PBE gives the (001) facet of silicon-I (9.6 Å film, hydrogen-capped) a surface formation energy with respect to the bulk and H2 molecules of 0.469 J/m2.
PBEsol gives the (10-10) facet of tin carbide (SnC) (P63mc) (12.3 Å film, hydrogen-capped) a surface formation energy with respect to the bulk and H2 molecules of -0.168 J/m2.
PBEsol gives the (10-10) surface of SnGe3 (P-3m1) (10.8 Å film, hydrogen-capped) a surface formation energy with respect to the bulk and H2 molecules of 0.295 J/m2.
PET-OMat-S (machine-learned potential) predicts that the (100) surface of SnGe4Si (Imm2) (8.2 Å film, hydrogen-capped) has a surface formation energy with respect to the bulk and H2 molecules of 0.219 J/m2.
PBEsol predicts that the (100) surface of SnSi2 (Imma) (8.1 Å film, hydrogen-capped) has a surface formation energy with respect to the bulk and H2 molecules of 0.146 J/m2.
PBE predicts that the (11-20) facet of SnGe2 (P-3m1) (6.4 Å film, hydrogen-capped) has a surface formation energy with respect to the bulk and H2 molecules of 0.363 J/m2.
optB88-vdW gives the (11-20) facet of GeSi5 (P3m1) (7.8 Å film, hydrogen-capped) (remark: doubtful: it includes the strain energy of another functional's geometry) a surface formation energy with respect to the bulk and H2 molecules of 0.192 J/m2.
PBEsol gives the (11-20) facet of 2H-silicon carbide (4.6 Å film, hydrogen-capped) (remark: doubtful: it includes the strain energy of another functional's geometry) a surface formation energy with respect to the bulk and H2 molecules of -0.004 J/m2.
PBE+D3(BJ) gives the (11-20) facet of Sn3Si (P3m1) (8.8 Å film, hydrogen-capped) (remark: doubtful: it includes the strain energy of another functional's geometry) a surface formation energy with respect to the bulk and H2 molecules of 0.459 J/m2.
PBE gives the (0001) facet of hexagonal-diamond germanium (P63/mmc) (6.7 Å film, hydrogen-capped) a surface formation energy with respect to the bulk and H2 molecules of 0.279 J/m2.
PBEsol gives the (110) facet of zincblende SiSn (4.3 Å film, hydrogen-capped) (remark: doubtful: it includes the strain energy of another functional's geometry) a surface formation energy with respect to the bulk and H2 molecules of 0.285 J/m2.
PBE+D3 gives the (11-20) facet of Si3GeSn2 (P3m1) (6.2 Å film, hydrogen-capped) (remark: doubtful: it includes the strain energy of another functional's geometry) a surface formation energy with respect to the bulk and H2 molecules of 0.306 J/m2.
PET-MAD-S 1.6 (machine-learned potential) predicts that the (10-11) surface of C (R-3) (10.2 Å film, hydrogen-capped) has a surface formation energy with respect to the bulk and H2 molecules of -1.674 J/m2.
PBE gives the (10-10) facet of SnGe (P63mc) (11.1 Å film, hydrogen-capped) (remark: doubtful: it includes the strain energy of another functional's geometry) a surface formation energy with respect to the bulk and H2 molecules of 0.392 J/m2.
PBE predicts that the (11-20) surface of GeSi3 (R3m) (7.8 Å film, hydrogen-capped) has a surface formation energy with respect to the bulk and H2 molecules of 0.179 J/m2.
r2SCAN predicts that the (100) facet of SiGe (Iba2) (13.5 Å film, hydrogen-capped) has a surface formation energy with respect to the bulk and H2 molecules of 0.138 J/m2.
MACE-MPA-0 (machine-learned potential) predicts that the (11-20) surface of SnSiGe2 (R3m) (8.4 Å film, hydrogen-capped) has a surface formation energy with respect to the bulk and H2 molecules of 0.202 J/m2.
PBE+D3(BJ) predicts that the (0001) facet of lonsdaleite-type tin (11.3 Å film, hydrogen-capped) (remark: doubtful: it includes the strain energy of another functional's geometry) has a surface formation energy with respect to the bulk and H2 molecules of 0.491 J/m2.
r2SCAN predicts that the (11-20) facet of SnSi2Ge3 (P3m1) (8.1 Å film, hydrogen-capped) (remark: doubtful: it includes the strain energy of another functional's geometry) has a surface formation energy with respect to the bulk and H2 molecules of 0.195 J/m2.
PW91 predicts that the (010) facet of SnGeSi4 (Imm2) (8.1 Å film, hydrogen-capped) (remark: doubtful: it includes the strain energy of another functional's geometry) has a surface formation energy with respect to the bulk and H2 molecules of 0.071 J/m2.
LDA predicts that the (11-20) facet of Sn2GeSi (P3m1) (4.3 Å film, hydrogen-capped) (remark: doubtful: it includes the strain energy of another functional's geometry) has a surface formation energy with respect to the bulk and H2 molecules of 0.081 J/m2.